crystal; system; theory; remark; Fermi level position above the InAs VBM where the stable charge state changes between +2 and +1 [eV]
In dangling bond (backed by two As and one O) with Si in place of the In near the interface of HfO2 on In-terminated InAs(001); d = 0.2 Å into InAs, measured from interface 1 (HfO₂ on the upper, cation-terminated (001) face of InAs); hybrid DFT (HSE06); "one site in one model; one charge is only metastable; a nearby site is lower; a lower state of another sort isn't counted; its depth differs with its charge; this method missed its lab check"; -0.69